Simulation summary

ordered Ba1.5Sr0.5SnO3 (P-3m1), (10-13)-oriented surface; r2SCAN (remark: perhaps lowered by a distortion); surface energy: 0.7 J/m²
βII-lithium manganese silicate; r2SCAN+U; bulk modulus: 95 GPa
Fe3GaSi2 (P6/mmm); r2SCAN+rVV10; density: 6.06 g/cm³; energy above competing phases: 31 meV/atom; cohesive energy: 4.79 eV/atom; states at Fermi level: 0.26 per eV per atom
DyCu4Al8 (I4/mmm); r2SCAN; density: 5.41 g/cm³; energy above competing phases: -8 meV/atom; states at Fermi level: 0.25 per eV per atom
YAG (YAG); r2SCAN; density: 4.55 g/cm³; energy above competing phases: -21 meV/atom; cohesive energy: 6.80 eV/atom [experiment: density = 4.55 g/cm³ (YAG)]
CoF4Tl2 (I4/mmm); r2SCAN; volume: 17 Å³ per atom
CdHf (P4/nmm); r2SCAN+rVV10; volume: 21 Å³ per atom
scheelite-type calcium selenate, (114)-oriented surface; r2SCAN+rVV10; surface energy: 0.8 J/m²